Simulation summary

gaseous PtOF2⁻, doublet, anion of: difluorooxoplatinum by ωB97X-D3(BJ) => harmonic frequency 1 of 6 (lowest to highest) 93 cm^-1, harmonic frequency 2 of 6 (lowest to highest) 183 cm^-1, harmonic frequency 3 of 6 (lowest to highest) 308 cm^-1, harmonic frequency 4 of 6 (lowest to highest) 500 cm^-1, harmonic frequency 5 of 6 (lowest to highest) 574 cm^-1, harmonic frequency 6 of 6 (lowest to highest) 870 cm^-1
amorphous Si2N2O, reaction Si-O + HF → Si-F + H-O of one molecule with one Si-O bond, at one 1.61 Å bond picked as typical, with the attacked Si bonded to 3 O and 1 N, and the leaving O to 2 Si at an angle of 122° to the bond, with the molecule beside it, before it reacts by r²SCAN+rVV10 (remark: a learned potential made the glass) => QTAIM charge of the attacked Si center 3.23 e, QTAIM charge of the leaving O atom -1.64 e, partial charge (Bader) on the molecule's F -0.81 e, partial charge (Bader) on the transferred H 0.72 e
ZrI4 adsorbed on hydroxylated α-Al2O3(0001), with 15.3 bridging OH per nm², coverage 0.73 per nm², intact by r²SCAN+rVV10 => shortest bond length between an Zr atom of the adsorbate and an O atom of the surface 2.24 Å, O-H(surf)···I hydrogen bond length (shortest, H···I) 2.43 Å, largest change in I–Zr bond distance upon adsorption 0.281 Å
α-cristobalite SiO$_2$(101) surface with a single-silanol density of 4.9 nm⁻², reaction O-H* + MoCl5 → O-MoCl4* + HCl, 1.63 nm² cell, gas at 10 Pa by transition-state theory on r²SCAN+rVV10 (remark: this method missed its lab check on sticking probabilities; a higher saddle may lie on the way; includes a surface proton's move) => log₁₀ of the net reaction rate per surface site (s⁻¹) at 150 °C, side reactions ignored 4.2, log₁₀ of the net reaction rate per surface site (s⁻¹) at 250 °C, side reactions ignored 4.1, log₁₀ of the net reaction rate per surface site (s⁻¹) at 350 °C, side reactions ignored 4.1, log₁₀ of the net reaction rate per surface site (s⁻¹) at 450 °C, side reactions ignored 4.0
zinc-blende GeSi (space group F-43m), Br on Ge's site, in the growth that favours it most, with chemical potentials relative to the elements of -1.15 eV for Br and 0 eV for Ge by r²SCAN with HSE06 band edges (remark: a lower state may be missing; not checked against measurements) => formation energy at the VBM for charge state +1 3.94 eV, formation energy at the VBM for charge state 0 4.65 eV, defect formation enthalpy with the Fermi energy at midgap 4.49 eV
InGaZnO$_4$ (amorphous, low density, 5.53 g/cm³), O atom (bonded to 2 In and 1 Ga; 2.95 Å from the defect) at an O vacancy (charge +2; the missing O was bonded to 1 In, 1 Ga and 2 Zn; nearest metals Ga at 2.4 Å, In at 2.5 Å, Zn at 2.5 Å, Zn at 2.8 Å and Ga at 3.2 Å) by HSE06 on r²SCAN geometries (remark: such values missed their lab check; a learned potential made the glass) => ¹⁷O C_Q 6.39 MHz
amorphous In-Zn oxide (In:Zn = 1:5), O atom (neighbours Zn at 1.95 Å (which has 4 O), Zn at 1.96 Å (4 O), Zn at 1.96 Å (3 O), Zn at 2.08 Å (4 O); 2.51 Å from the defect) at interstitial H (charge 0; as H on metal; nearest metals Zn at 1.7 Å, Zn at 1.7 Å, Zn at 2.4 Å, Zn at 2.7 Å and Zn at 2.8 Å) by LAK on r²SCAN geometries (remark: a learned potential made the glass; this form is never the stable one in HSE06) => oxygen-17 isotropic hyperfine coupling (HFC) -21.5 MHz, smallest-magnitude ¹⁷O A-tensor principal component -10.0 MHz, ¹⁷O hyperfine coupling A$_{yy}$ (intermediate-magnitude principal value) -10.3 MHz, ¹⁷O HFC tensor principal value of greatest magnitude -44.0 MHz
CH$_3$CH$_2$OH(ads) → CH$_3$CH$_2$O(ads) + H(ads) on Rh(111) at a CO precoverage of 9.9 nm⁻², 1.01 nm² cell by harmonic transition-state theory on optB88-vdW//rev-vdW-DF2 (remark: the same calculation in rev-vdW-DF2 missed its lab check on clean surfaces' barriers) => log10 of the forward rate constant in s⁻¹ at 200 °C 1.2, log10 of the forward rate constant in s⁻¹ at 300 °C 3.3, log10 of the forward rate constant in s⁻¹ at 400 °C 4.8, log10(k$_{rev}$/s⁻¹) at 300 °C, per site at unit coverages 6.6, log10 of the reactive sticking coefficient at 300 °C, neglecting site blocking by the layer -7.3